Computed values

* BaCuSb2 (space group P4/nmm): r²SCAN+rVV10 ρ 6.46 g/cm3, energy relative to the most stable decomposition products 54 meV atom⁻¹, crystal binding energy relative to isolated atoms 3.62 eV atom⁻¹, DOS(EF) 0.51 per eV per atom
* thallous perrhenate (space group #62): DFT-r2SCAN (remark: without LO-TO splitting) highest phonon wavenumber at q = 0 (without LO–TO splitting) 998 1/cm
* ZrTiN (space group Imma): DFT-PBEsol electron-phonon-coupling-weighted log-average phonon energy 25.2 meV, λ⟨ω²⟩ 323 meV²
* Rb₂YbBeI₆ (space group #36): DFT-r2SCAN volume 44.2 Å^3/atom